DFT results

A Ga atom (bonded to 4 O; 3.12 Å from the defect) at interstitial H (charge -1; as H on metal; nearest metals In at 1.9 Å, Ga at 1.9 Å, Zn at 2.0 Å, Ga at 3.1 Å and Ga at 3.3 Å) in non-crystalline In–Ga–Zn oxide with [In]:[Ga]:[Zn] = 1:3:2 was studied in DFT-r2SCAN (remark: not checked against measurements; a learned potential made the glass; usually not the lowest form at this charge; without the cell's charged background, about 0.2 eV higher per unit of positive charge; with the core hole its sign may differ), where its Ga 1s BE shift (initial state only) vs. mean Ga BE of the defect-free film equals 0.27 eV and its Ga 1s BE shift (initial state only, same atom, defective minus pristine) equals -0.20 eV. Within DFT-r2SCAN, a Ga atom (with a share of the trapped electrons; neighbours O at 1.93, 1.94 and 2.18 Å; nearest metal Ga at 2.45 Å; 2.33 Å from the defect) at an O vacancy (charge 0; the missing O was bonded to 3 Ga; nearest metals Ga at 2.1 Å, Ga at 2.1 Å, Ga at 2.3 Å, Ga at 3.0 Å and Ga at 3.2 Å) in a-Ga2O3 (remark: not checked against measurements; a learned potential made the glass; with the core hole its sign may differ) is found to have a Ga 1s BE shift (initial state only) vs. mean Ga BE of the defect-free film of 0.44 eV and a Ga 1s BE shift (initial state only, same atom, defective minus pristine) of 0.01 eV. A Ga atom (bonded to 4 O; 3.81 Å from the defect) at an O vacancy holding one H (charge -1; as H on metal; the missing O was bonded to 3 Ga; nearest metals Ga at 1.6 Å, Ga at 1.7 Å, Ga at 2.2 Å, Zn at 3.3 Å and Ga at 3.5 Å) in amorphous Ga-Zn oxide (Ga:Zn = 2:1) was studied in DFT-r2SCAN (remark: not checked against measurements; a learned potential made the glass; metals trap two of the electrons; without the cell's charged background, about 0.2 eV higher per unit of positive charge; with the core hole its sign may differ), where its Ga 1s BE shift (initial state only) vs. mean Ga BE of the defect-free film equals 0.22 eV and its Ga 1s BE shift (initial state only, same atom, defective minus pristine) equals -0.11 eV. A Ga atom (bonded to 5 O; to 4 O without the defect; 3.80 Å from the defect) at an O vacancy with one H 2.0 Å away (charge -1; as H on metal; the missing O was bonded to 3 Ga; the metals nearest to the vacant site are Ga at 1.2 Å, Ga at 1.5 Å, Ga at 2.9 Å, Ga at 3.3 Å and Ga at 3.5 Å) in non-crystalline Ga-Zn oxide of metal composition Ga:Zn = 5:1 was studied in DFT-r2SCAN (remark: not checked against measurements; a learned potential made the glass; metals trap two of the electrons; includes a lasting rearrangement of the glass; without the cell's charged background, about 0.2 eV higher per unit of positive charge; with the core hole its sign may differ), where its Ga 1s BE shift (initial state only) vs. mean Ga BE of the defect-free film equals 0.21 eV and its Ga 1s BE shift (initial state only, same atom, defective minus pristine) equals -0.19 eV. A Ga atom (neighbours O at 1.80, 1.83, 1.89 and 1.91 Å; nearest metal Ga at 3.01 Å) in non-crystalline In–Ga–Zn oxide with [In]:[Ga]:[Zn] = 1:4:1 (no defects, quench #6) was studied in DFT-r2SCAN (remark: not checked against measurements; a learned potential made the glass), where its Ga 1s BE shift (initial state only) vs. mean Ga BE of the defect-free film equals 0.18 eV. A Ga atom (bonded to 4 O; 2.25 Å from the defect) at interstitial H (charge +1; as a hydroxyl; nearest metals Ga at 2.3 Å, Ga at 2.5 Å, Ga at 2.5 Å, Ga at 2.7 Å and Ga at 3.2 Å) in amorphous In-Ga oxide (In:Ga = 1:5) was studied in DFT-r2SCAN (remark: not checked against measurements; a learned potential made the glass; without the cell's charged background, about 0.2 eV higher per unit of positive charge; with the core hole its sign may differ), where its Ga 1s BE shift (initial state only) vs. mean Ga BE of the defect-free film equals -0.04 eV and its Ga 1s BE shift (initial state only, same atom, defective minus pristine) equals 0.12 eV. A Ga atom (bonded to 4 O; 1.53 Å from the defect) at an O vacancy (charge 0; the missing O was bonded to 3 Ga; nearest metals Ga at 1.5 Å, Ga at 1.6 Å, Ga at 2.6 Å, In at 3.1 Å and Ga at 3.4 Å) in non-crystalline In-Ga oxide of metal composition In:Ga = 1:2 was studied in DFT-r2SCAN (remark: not checked against measurements; a learned potential made the glass; with the core hole its sign may differ), where its Ga 1s BE shift (initial state only) vs. mean Ga BE of the defect-free film equals -0.38 eV and its Ga 1s BE shift (initial state only, same atom, defective minus pristine) equals -0.37 eV. Within DFT-r2SCAN, a Ga atom (bonded to 4 O; 3.78 Å from the defect) at an O vacancy with one H 2.2 Å away (charge -1; as H on metal; the missing O was bonded to 2 Ga and 2 Zn; the metals nearest to the vacant site are Ga at 1.4 Å, Ga at 1.6 Å, Zn at 2.1 Å, Zn at 2.6 Å and Zn at 2.7 Å) in non-crystalline Ga-Zn oxide of metal composition Ga:Zn = 1:1 (remark: not checked against measurements; a learned potential made the glass; metals trap two of the electrons; without the cell's charged background, about 0.2 eV higher per unit of positive charge; with the core hole its sign may differ) is found to have a Ga 1s BE shift (initial state only) vs. mean Ga BE of the defect-free film of -0.34 eV and a Ga 1s BE shift (initial state only, same atom, defective minus pristine) of -0.02 eV. Within DFT-r2SCAN, a Ga atom (bonded to 4 O; 2.89 Å from the defect) at interstitial H (charge +1; as a hydroxyl; nearest metals Zn at 2.3 Å, Ga at 2.6 Å, In at 2.6 Å, In at 2.7 Å and Ga at 2.9 Å) in amorphous In-Ga-Zn oxide (In:Ga:Zn = 2:3:1) (remark: not checked against measurements; a learned potential made the glass; without the cell's charged background, about 0.2 eV higher per unit of positive charge; with the core hole its sign may differ) is found to have a Ga 1s BE shift (initial state only) vs. mean Ga BE of the defect-free film of 0.06 eV and a Ga 1s BE shift (initial state only, same atom, defective minus pristine) of 0.13 eV.